Simulation summary

Within DFT-HSE06, Rb2K3NaO2Te in Pmm2 (remark: doubtful) is found to have a direction-averaged hole mass m$_h$ (harmonic mean) of 2.472 m_0.
LiTaO2 in P63/mmc was studied in DFT-r2SCAN, where its direction-averaged hole mass m$_h$ (harmonic mean) equals 0.670 m_0.
CsKBr2 in Fm-3m was studied in LAK, where its direction-averaged hole mass m$_h$ (harmonic mean) equals 1.277 m_0.
cubic LaO$_6$PRa$_2$ in Fm$\bar{3}$m was studied in DFT-PBEsol (remark: doubtful), where its direction-averaged hole mass m$_h$ (harmonic mean) equals 2.027 m_0.
Within DFT-PBEsol, tetragonal As$_2$KMg$_2$Na in P4mm (remark: doubtful) is found to have a direction-averaged hole mass m$_h$ (harmonic mean) of 0.297 m_0.
monoclinic Al$_7$As$_2$InN$_5$P in Pm was studied in DFT-HSE06, where its direction-averaged hole mass m$_h$ (harmonic mean) equals 0.414 m_0 and its InAl$_7$N$_5$P$_3$–InAl$_7$N$_5$As$_3$ mixing energy (Pm endmembers as reference) equals 8.631 meV atom⁻¹.
Within DFT (LDA), monoclinic Br$_4$Cl$_2$HfRb$_2$ in C2/m (remark: doubtful) is found to have a direction-averaged hole mass m$_h$ (harmonic mean) of 1.250 m_0.
wolframite-type GaNbO$_4$ was studied in DFT-r2SCAN (remark: doubtful), where its direction-averaged hole mass m$_h$ (harmonic mean) equals 2.134 m_0.